Computed values

compound; system; method; net spin on all the C atoms [electrons]; net spin on all the N atoms [electrons]; net spin on all the Si atoms [electrons]
zinc blende silicon carbide; nitrogen dopant on a carbon site adjacent to a carbon-site vacancy, 3C, q = 0, S = 1/2, approx. Cs point group; DD-PBE0 on HSE06 geometries; 0.36; -0.01; 0.65